{"formula": "Re5Os2B4", "sg": "R-3m", "xc": "r2SCAN meta-GGA", "cell volume per atom [Å^3/atom]": 11.6}
{"formula": "Tl4SiS4", "sg": "P-421c", "xc": "DFT (PBE)", "cell volume per atom [Å^3/atom]": 31.4}